Computed values

* 4H-carborundum (P6₃mc), B_C-Be_Si, 4H polytype, charge -2, spin 1/2, on the hexagonal site of Si and the quasi-cubic site of C, about Cs symmetry, nucleus: Si with 3 C at 1.89 to 1.91 Å and 1 B at 1.91 Å, 1.91 Å from the atom with the most spin: r2SCAN on HSE06 geometries (remark: the isotropic part lacks core polarization) isotropic ²⁹Si hyperfine coupling a 22.2 MHz, axial ²⁹Si hyperfine coupling b (A∥ = a + 2b) 1.27 MHz
* diamond cubic Si (Fd-3m), Au on Si's site next to Se on Si's site, charge 0, spin 1/2, about Cs symmetry, nucleus: Si with 3 Si at 2.32 to 2.36 Å and 1 Au at 2.37 Å, 2.37 Å from the atom with the most spin, mean of 2 alike: PBEsol on HSE06 geometries (remark: not a gapped ground state in this method; sensitive to the k-mesh; the isotropic part lacks core polarization) isotropic ²⁹Si hyperfine coupling a -64.5 MHz, axial ²⁹Si hyperfine coupling b (A∥ = a + 2b) -15.0 MHz